DFT results

BiSbIn2S6 (space group Pm)
functional: PBEsol
energy of formation: -0.47 eV/atom

Nb2V3Al (space group R-3m), -2.4% (11-20) biaxial strain
functional: HSE06
lowest optical phonon at the zone centre (negative if imaginary): 150.2 cm⁻¹

AgAu3C4N4S4 (space group Pm)
functional: PBEsol
remark: doubtful
mean electronic relative permittivity: 5.415
long-wavelength refractive index (mean over directions): 2.327

ScNi6P4 (space group P-6m2)
functional: SevenNet-l3i5 (machine-learned potential)
remark: without LO-TO splitting
top optical phonon: 396 cm-1

K2AuBr2Cl2 (space group Cmmm), -1.5% (001) biaxial strain
functional: r²SCAN+D4+SOC
volume: 30.2 Å³/atom

GdSc4 (space group I4/mmm)
functional: MACE-MPA-0 (machine-learned potential)
remark: not the ground state
lowest optical phonon at the zone centre (negative if imaginary): 74.01 cm⁻¹

CdGePAs (space group I212121)
functional: PBEsol
computed smallest direct gap: 0.250 eV

orthorhombic CsPbBr3 (space group Pnma), +2.4% uniaxial strain along [100]
functional: PET-OMAD-S+D3(BJ) (machine-learned potential)
energy relative to the unstrained cell: 0.925 meV/atom
uniaxial stress, positive in tension: 0.352 GPa

BaRuIn3 (space group Pm-3m)
functional: r2SCAN
density of states within about 0.2 eV of the Fermi level: 0.607 states/eV per atom
Drude plasma energy (mean over directions): 2.768 eV
resistivity times mean free path, ρλ (mean over directions): 23.88 10⁻¹⁶ Ω m²

Al3BP3N (space group Pmm2)
functional: r²SCAN+D3(BJ)
energy of formation: -0.51 eV/atom

VSi (space group P2_13)
functional: HSE06
computed band gap: 0.00 eV

SrAuP (space group Cmcm)
functional: MS-B86bl
volume: 23.5 Å³/atom

BaMgC2O6 (space group R-3), on the lattice of SrMgC2O6
functional: PBEsol
remark: without LO-TO splitting
top optical phonon: 1482 cm-1

CsPbSb (space group P6_3mc)
functional: LDA
remark: doubtful
mean electron mass: 0.22 m_e

HgZnSeTe (space group P3m1)
functional: BLYP
energy of formation: -0.46 eV/atom

HfTiN2O (space group I4mm)
functional: r2SCAN
volume: 15.7 Å³/atom

K2PoI6 (space group I4/m)
functional: PBEsol
volume: 41.8 Å³/atom

MgZnTe2 (space group Pmc21), -2.4% biaxial strain in the (100) plane
functional: r2SCAN
volume: 30.4 Å³/atom

monoclinic Cu2SiS3, +3% (001) biaxial strain, out-of-plane dimension fixed
functional: r2SCAN
mean distance to the nearest neighbour: 2.208 Å
shortest distance from Si to its first shell of neighbours: 2.122 Å
longest distance from Si to its first shell of neighbours: 2.264 Å

rutile SnO2, P = 10 GPa
functional: PBEsol
remark: without LO-TO splitting
top optical phonon: 793 cm-1
experiment: SnO2 (rutile, P42/mnm) at ambient pressure: highest zone-centre phonon 776 cm⁻¹ (single crystal, B2g, Raman)

BaSb2O6 (space group C2/m)
functional: HISS
remark: doubtful
hole mass (harmonic mean over directions): 2.702 m_e

Zr2AgAl (space group Pmmm)
functional: SCAN
computed band gap: 0.00 eV

ordered Sn0.375Si0.625 (space group R3m), P = 8 GPa
functional: rev-vdW-DF2
volume: 23.5 Å³/atom

LiInO2 (space group P3m1)
functional: WC
mean electron mass: 0.33 m_e